formula & symmetry & system & theory & result \\
\hline
Co₆Rh₄Pd₉Sn & P4/mmm & - & DFT-r2SCAN & density 11.03 g/cm³; energy above competing phases 29 meV/atom; cohesive energy 4.61 eV/atom; states at Fermi level 0.75 per eV per atom \\
TiRu3B2 & Pnma & - & DFT-r2SCAN & density 9.18 g/cm³; energy above competing phases 48 meV/atom; cohesive energy 6.50 eV/atom; states at Fermi level 0.58 per eV per atom \\
ScCrF₅ & C2/m & - & r²SCAN+U & density 3.11 g/cm³; energy above competing phases 34 meV/atom \\
VCu2Zn & Imm2 & - & DFT-r2SCAN & density 8.16 g/cm³; energy above competing phases 10 meV/atom; cohesive energy 3.54 eV/atom; states at Fermi level 0.41 per eV per atom \\
Na₂Mn₂GeO₅ & Pnma & - & DFT-r2SCAN & density 3.93 g/cm³; energy above competing phases 91 meV/atom; cohesive energy 4.53 eV/atom \\
Al2WO6 & P42/mnm & no spin & DFT-r2SCAN & density 6.40 g/cm³; cohesive energy 6.43 eV/atom \\
Co2NiGa2 & I4/mmm & - & r²SCAN+rVV10 & density 8.96 g/cm³; energy above competing phases 59 meV/atom; cohesive energy 4.39 eV/atom; states at Fermi level 0.74 per eV per atom \\
Zn₂CoF₆ & Cmmm & - & r²SCAN+U & density 4.84 g/cm³; energy above competing phases 1 meV/atom \\
BiCuNi2O4 & Cmce & no spin & r²SCAN+rVV10 & density 7.98 g/cm³; cohesive energy 4.48 eV/atom \\
Pd₃InSi₄ & C2/m & - & DFT-r2SCAN & density 6.50 g/cm³; energy above competing phases 85 meV/atom; cohesive energy 4.50 eV/atom; states at Fermi level 0.28 per eV per atom \\
MnCu4C2S2 & P-1 & - & r²SCAN+rVV10 & density 5.09 g/cm³; energy above competing phases 74 meV/atom; cohesive energy 4.86 eV/atom; states at Fermi level 0.27 per eV per atom \\
TiNb₂O₄ & P-1 & - & r²SCAN+U & density 5.89 g/cm³; energy above competing phases 51 meV/atom; states at Fermi level 0.12 per eV per atom \\
Ti2SiN4 & Pnma & - & DFT-r2SCAN & density 4.13 g/cm³; energy above competing phases 162 meV/atom; cohesive energy 6.14 eV/atom \\
LiBa₄LaIr₂O₁₂ & R-3m & - & DFT-r2SCAN & density 7.16 g/cm³; energy above competing phases -34 meV/atom; cohesive energy 5.40 eV/atom \\
NiB3 & Pm-3 & - & DFT-r2SCAN & density 4.90 g/cm³; energy above competing phases 27 meV/atom; cohesive energy 5.90 eV/atom; states at Fermi level 0.40 per eV per atom \\
TiIrO₄ & Pc & - & DFT-r2SCAN & density 7.94 g/cm³; energy above competing phases 63 meV/atom; cohesive energy 5.94 eV/atom \\